First-principles data

With DFT (r2SCAN), we obtain for Ta substituting for Si at the (113) twin boundary in C54 TiSi2 (substituting on the most compressed Si site, one solute atom per 0.72 nm², with a the shortest axis and c the longest) (remark: not checked against measurements; the solute relaxes over 1 Å off that site) a segregation energy from a substitutional site in bulk TiSi2 (negative if bound) of 0.16 eV.